DFT results

crystal; case; method; remark; result
O vacancy with 2 N in place of 2 O beside it near the interface of SiO2 on the polar faces of GaN; 0.7 Å into the amorphous SiO2 from interface 1, the Ga face, (0001), of GaN against SiO2; HSE06; "one site in one model; the defect moves or rebonds away from this site"; "net spin magnetic moment in charge state +1 1 μB; largest atomic Hirshfeld spin population, on N, charge state +1 0.75 μB"
O vacancy near where SiO2 meets the (1-100) face of 4H-SiC; 5.5 Å into the amorphous SiO2 from interface 1, at a site bonded to 2 Si; HSE06; one site in one model; "net spin magnetic moment in charge state 0 0.00 μB; minimum silicon–silicon separation across the vacancy in the 0 charge state 2.56 Å"
vacant oxygen site near the boundary between the HfO2 overlayer and gallium-terminated GaAs(001); 1.1 Å into the amorphous HfO2 from interface 2, the lower cation-terminated (001) face of GaAs against HfO2, at a site bonded to 1 Ga + 2 Hf; HSE06; one site in one model; "net spin magnetic moment in charge state 0 0.00 μB; shortest Ga-Hf distance across the vacancy in charge state 0 3.18 Å"
an O vacancy with added H near the interface of SiO2 on Si(001); 1.1 Å into the amorphous SiO2 from interface 1; HSE06; one site in one model; "net spin magnetic moment in charge state 0 1 μB; minimum bond length at the H atom (H–Si bond), charge state 0 1.452 Å; IAO partial charge on H (charge state 0) -0.18 e; largest atomic Hirshfeld spin population, on Si, charge state 0 0.58 μB"
an O vacancy near the interface of amorphous Al2O3 on β-Ga2O3(-201); 3.3 Å into the β-Ga2O3 from interface 1, at a site bonded to 3 Ga; HSE06; one site in one model; "net spin magnetic moment in charge state +1 1 μB; minimum gallium–gallium separation across the vacancy in the +1 charge state 3.37 Å; largest atomic Hirshfeld spin population, on Ga, charge state +1 0.43 μB"
an N dangling bond (backed by three Ga) with added F near the interface of SiO2 on the polar faces of Al0.25Ga0.75N; 1.1 Å into the Al0.25Ga0.75N from interface 2, the N face, (000-1), of Al0.25Ga0.75N against SiO2; HSE06; "one site in one model; the passivant doesn't stay bonded at the defect; the defect moves or rebonds away from this site"; "net spin magnetic moment in charge state -1 1 μB; minimum bond length at the F atom (F–Ga bond), charge state -1 1.884 Å; IAO partial charge on F (charge state -1) -0.50 e; largest atomic Hirshfeld spin population, on N, charge state -1 0.73 μB"
a Ge dangling bond (backed by two Si and one Ge) with N in place of the Ge near the interface of SiO2 on relaxed Si0.25Ge0.75(001); 0.9 Å into the Si0.25Ge0.75 from interface 1; HSE06; one site in one model; "net spin magnetic moment in charge state -1 1 μB; minimum bond length at the N atom (N–Si bond), charge state -1 1.666 Å; IAO partial charge on N (charge state -1) -1.09 e; largest atomic Hirshfeld spin population, on Ge, charge state -1 0.37 μB"
W on Si's site near the interface of pseudomorphic Si0.75Ge0.25 on Si(001); 2.0 Å into the Si from interface 1, at a site bonded to 4 Si; HSE06; one site in one model; "net spin magnetic moment in charge state -1 1 μB; minimum bond length at the W atom (W–Si bond), charge state -1 2.407 Å; IAO partial charge on W (charge state -1) 0.19 e; largest atomic Hirshfeld spin population, on W, charge state -1 0.82 μB"